trigonal Ga2HfCl6 (#162) | r2SCAN+rVV10 | D_calc: 3.39 g/cm³ | E_coh: 3.84 eV/atom
tetragonal ordered Cs0.2K0.8Br (#129) | r2SCAN+rVV10 | D_calc: 3.03 g/cm³ | E_hull (compound itself excluded from the hull): 29 meV/atom | E_coh: 3.15 eV/atom